Computed values

ωB97M-V//r²SCAN+rVV10 run on amorphous SiO2 slab with a surface OH density of 4.1 nm⁻² after a single ligand exchange between Mo(NMe2)4 and O-H* giving O-Mo(NMe2)3* and Me2NH, reaction Mo(NMe2)3* + H2 → MoH(NMe2)2* + HNMe2, 1.45 nm² supercell (remark: not checked against measurements; a structure isn't fully relaxed; one patch of a glass that a learned potential made; the adsorbed molecule has a nearly broken bond; the slab has a lower form) finished: ETS − EIS, with the adsorbed state as initial state (IS) = 0.79 eV
rev-vdW-DF2//r²SCAN+rVV10 run on clean copper (111) surface, reaction MoCp2H2 → MoH2(C5H5)* + C5H5* (MoCp2H2 = bis(cyclopentadienyl)dihydridomolybdenum), 0.88 nm² supercell (remark: r2SCAN+rVV10 missed its lab check on barriers; a higher saddle may lie on the way; the saddle covers only part of the step) finished: ETS − EIS, with the adsorbed state as initial state (IS) = 1.09 eV, energy of the transition state with respect to the separated reactants = 0.00 eV
rev-vdW-DF2//r²SCAN+rVV10 run on pristine Mo(110) surface, reaction Co(C5H5)(CO)* → Co(C5H5)* + CO* (further dissociation; following CoCp(CO)2 → Co(C5H5)(CO)* + CO*; the grafted Co is bonded to three Mo of the surface), 1.12 nm² surface cell (remark: not checked against measurements; its electronic state is in doubt) finished: Ea = 0.29 eV
rev-vdW-DF2//r²SCAN+rVV10 run on clean Si(001)-(2×1) with the top three layers replaced by Ge, reaction Si2H6(g) → Si2H5* + H* (dissociative adsorption) at the two atoms of one dimer (bare Ge and bare Ge), 2.36 nm² surface cell (remark: r2SCAN+rVV10 missed its lab check on barriers) finished: surface reaction barrier from the adsorbed reactant, E_act = 0.63 eV, ETS − E(separated reactants) = 0.17 eV, reverse activation energy = 1.51 eV, ΔE‡_overall, largest rise from any state to a subsequent one = 0.63 eV
ωB97M-V//r²SCAN+rVV10 run on otherwise clean GaN(10-10), reaction Cl* + H* → HCl(g) (recombinative desorption) at two bonded surface atoms (Ga-Cl and N-H), 1.32 nm² cell (remark: r2SCAN+rVV10 missed its lab check on barriers; no saddle was found) finished: Ea = 3.22 eV
rev-vdW-DF2//r²SCAN+rVV10 run on Si(100)-(2×1), with one H on each dimer atom, etch step (*Ge)2(*GeH)SiH + HCl(g) → (*Ge)2SiHCl + *GeH2 (HCl breaking the Si-Ge dimer bond; Ge in place of three of the site's Si neighbours), 1.18 nm² cell (remark: r2SCAN+rVV10 missed its lab check on barriers) finished: forward activation barrier starting from the adsorbed reactant = 1.19 eV, ETS − E_separated reactants = 1.07 eV, reverse activation energy = 1.84 eV, max_(i<j) (Ej − Ei) along the reaction path = 1.19 eV
ωB97M-V//r²SCAN+rVV10 run on amorphous Al2O3 with 7.2 F per nm², ligand transfer F* + AlCl(CH3)2 → CH3* + AlFCl(CH3), which hands CH3 to a top Al atom (originally bonded to 2 O and 2 F), 1.11 nm² cell (remark: r2SCAN+rVV10 missed its lab check on barriers; a higher saddle may lie on the way; one patch of a glass that a learned potential made; the surface is metastable, as it has a lower form) finished: forward activation barrier starting from the adsorbed reactant = 1.00 eV, ETS − E_separated reactants = -0.95 eV, reverse barrier from the adsorbed products = 0.48 eV, overall barrier including desorption (largest rise from any state to a later one) = 1.82 eV
ωB97M-V//r²SCAN+rVV10 run on amorphous Si3N4 with 4.3 NH2 and 4.3 NH per nm², reaction N-H* + TaCl5 → N-TaCl4* + HCl, 1.16 nm² cell (remark: r2SCAN+rVV10 missed its lab check on barriers; includes a surface proton's move; its edge-sharing tetrahedra may be unusually reactive; one patch of a glass that a learned potential made; the slab has a lower form) finished: ETS − EIS, with the adsorbed state as initial state (IS) = 1.08 eV
HSE06-D3(BJ)//r²SCAN+rVV10 with a CCSD(T) cluster correction run on 4H-SiC(0001) with a monolayer of H (one on each outermost Si atom), etch step (*C)3SiH + HCl(g) → (*C)3SiCl + H2(g) (HCl replacing H), 0.98 nm² surface cell (remark: r2SCAN+rVV10 missed its lab check on barriers; on the hexagonally stacked one of this polytype's two terraces) finished: E(TS) − E(adsorbed reactants) = 1.97 eV, energy of the transition state with respect to the infinitely separated reactants = 1.84 eV, reverse barrier from the adsorbed products = 2.84 eV, overall energy barrier (largest increase from any state to a subsequent one, including desorption) = 1.97 eV
RPBE//r²SCAN+rVV10 run on hydroxylated monoclinic HfO2(-111) with 2.3 terminal and 2.3 bridging OH/nm², reaction O-H* + SiMe2(NMe2)2 → O-SiMe2(NMe2)* + HNMe2 (first ligand exchange), 1.31 nm² surface cell (remark: r2SCAN+rVV10 missed its lab check on barriers; a higher saddle may lie on the way; a lower path may exist; the barrier may be largely the molecule's release from another site) finished: surface reaction barrier from the adsorbed reactant, E_act = 0.47 eV, ETS − E(separated reactants) = 1.24 eV, overall energy barrier including desorption (largest rise from any state to a later one) = 1.29 eV
r²SCAN+rVV10 run on phosphosilicate glass (P/Si molar ratio 0.125, simulated as Si32P4O74), reaction Si-O + NH3 → Si-NH2 + H-O of one molecule with one Si-O bond, via the lowest-energy TS located among the bonds studied (remark: barely checked against measurements; the glass is a bond-switching model; probably about 0.2 eV too low, to judge by coupled cluster on molecules; a higher saddle may lie on the way) finished: ETS − E(lowest state of the molecule beside the bond) = 1.08 eV
r²SCAN+rVV10 run on clean TiN(100), reaction [C5H4N]* + Mo(PhEt)2 → [C5H4N]Mo(PhEt)* + PhEt (Mo(PhEt)2 = bis(ethylbenzene)molybdenum) at a full inhibitor layer of pyridine (bound by pyridine → C5H4N* + ½ H2; 4.5 per nm²), 1.78 nm² supercell (remark: not checked against measurements; from a constrained structure, not a true saddle; its electronic state is in doubt) finished: ETS − EIS, with the adsorbed state as initial state (IS) = 6.10 eV
ωB97M-V//r²SCAN+rVV10 run on H-covered Ge(001)-2×1, reaction GeH4(g) + H* → GeH3* + H2(g) (exchange with a surface group; the molecule's Ge atom gives one of its own H atoms to the leaving group, and takes the surface's) at a surface Ge atom, 2.56 nm² cell (remark: not checked against measurements; a lower path may exist) finished: surface reaction barrier from the adsorbed reactant, E_act = 2.26 eV, ETS − E(separated reactants) = 1.97 eV, reverse barrier from the adsorbed products = 2.46 eV, overall energy barrier including desorption (largest rise from any state to a later one) = 2.26 eV
r²SCAN+rVV10 run on fluorinated bixbyite In2O3(111), with 3.4 bridging F per nm², etch step HF(g) → F (on 1 In) + H (on 1 O) (HF splitting its H-F bond, starting over In and O), 1.78 nm² cell (remark: not checked against measurements; no saddle was found; the barrier from the intact adsorbed state is unknown) finished: barrier height above the first point on the reaction path = 0.00 eV
optB88-vdW//r²SCAN+rVV10 run on hydroxylated monoclinic ZrO2 (-111) surface with a bridging OH density of 4.5 nm⁻², reaction O-H* + Hf(MeCp)2Me2 → O-Hf(MeCp)Me2* + MeCpH (Hf(MeCp)2Me2 = dimethylbis(methylcyclopentadienyl)hafnium), 1.33 nm² supercell (remark: r2SCAN+rVV10 missed its lab check on barriers; a lower path may exist) finished: ETS − EIS, with the adsorbed state as initial state (IS) = 1.11 eV, energy of the transition state with respect to the separated reactants = -0.09 eV
ωB97M-V//r²SCAN+rVV10 run on clean InAs(110) surface, reaction Ga(CH3)3(g) → Ga(CH3)2* + CH3* (dissociative adsorption; Ga(CH3)2 goes to the As atom and CH3 to the In atom) at two bonded surface atoms (bare In and bare As), 1.57 nm² surface cell (remark: r2SCAN+rVV10 missed its lab check on barriers) finished: surface reaction barrier from the adsorbed reactant, E_act = 0.35 eV, ETS − E(separated reactants) = -0.66 eV, reverse activation energy = 0.58 eV, ΔE‡_overall, largest rise from any state to a subsequent one = 0.35 eV
rev-vdW-DF2//r²SCAN+rVV10 run on clean tungsten (110) surface, reaction SiMe2(nBu)(NMe2) → C8H20NSi* + H* (by C-H scission; SiMe2(nBu)(NMe2) = butyl(dimethylamino)dimethylsilane), 1.13 nm² supercell (remark: r2SCAN+rVV10 missed its lab check on barriers; crowded by its periodic images) finished: ETS − EIS, with the adsorbed state as initial state (IS) = 0.31 eV, energy of the transition state with respect to the separated reactants = -1.09 eV